Calculated properties

We ran HSE06+D3(BJ) on Sc2Sb2S3Te3 (R-3m) and found that its formation energy is -1.11 eV per atom. When SrCo2As2 (I4/mmm) is calculated with LDA (remark: doubtful: it includes the strain energy of another functional's geometry), the formation energy is -0.62 eV per atom.